DFT results

rock-salt magnesium oxide, oxygen divacancy (V_O–V_O), charge +1, spin 1/2, about D2h symmetry, nucleus: Mg with 5 O at 2.03 to 2.10 Å, with the most spin, mean of 4 alike by r²SCAN on HSE06 geometries (remark: the isotropic part lacks core polarization) -> isotropic ²⁵Mg hyperfine coupling a -11.1 MHz, axial ²⁵Mg hyperfine coupling b (A∥ = a + 2b) -1.36 MHz